DFT results

InCrGeS4 (space group P2/m) / r2SCAN, averaged at 300 K / direction-averaged hole mass: 0.48 m₀